Simulation summary

With DFT-LDA, we obtain for substitutional Bi on the Sn site (BiSn) in TiSn2Se6 (space group P-3m1, trigonal) (1 in 8) (remark: doubtful) a total spin magnetic moment of the cell of 0.000 Bohr magnetons and a largest atomic spin magnetic moment of 0.000 Bohr magnetons.

With DFT (PBEsol), we obtain for substitutional Br on the S site (BrS) (site 1 of 3) in Rb2GeS3 (space group C2/m, monoclinic) (5.56% Br) a total spin magnetic moment of the cell of 1 Bohr magnetons and a largest atomic spin magnetic moment of 0.161 Bohr magnetons.

Calculations on a neutral H interstitial in 2H-SiC (space group P63mc) (48-atom cell) with DFT (PBEsol) yield a total spin magnetic moment of the cell of 1 Bohr magnetons.

Calculations on a neutral vacancy (VTe) in trigonal tellurium (space group P3221, trigonal) (under +1% of biaxial strain in the (0001) plane, 27-atom cell) with r2SCAN+rVV10 (remark: doubtful) yield a total spin magnetic moment of the cell of 0.243 Bohr magnetons and a largest atomic spin magnetic moment of 0.047 Bohr magnetons.

With r2SCAN meta-GGA, we obtain for the neutral Cu interstitial (Cu_i) in β-pearl ash (36-atom cell) a total spin magnetic moment of the cell of 1 Bohr magnetons.

Calculations on a neutral Si vacancy defect (VSi) in Mg4SiGe (space group R-3m, rhombohedral) (under +1.6% of biaxial strain in the (0001) plane ({111} on the underlying cubic axes), 24-atom cell) with DFT (PBE) (remark: doubtful: the moment doesn't fit the electron count, so bands are partly filled on this k-mesh) yield a total spin magnetic moment of the cell of 0.631 Bohr magnetons and a largest atomic spin magnetic moment of 0.016 Bohr magnetons.

With DFT (PBEsol), we obtain for substitutional Au on the Mg site (AuMg) in sellaite (magnesium fluoride) (1 in 8) a total spin magnetic moment of the cell of 1 Bohr magnetons and a largest atomic spin magnetic moment of 0.641 Bohr magnetons.

Calculations on Pt substituting for Au in RbAu (space group Pm-3m) (12.5% Pt) with DFT (PBEsol) (remark: doubtful) yield a total spin magnetic moment of the cell of 0.481 Bohr magnetons and a largest atomic spin magnetic moment of 0.341 Bohr magnetons.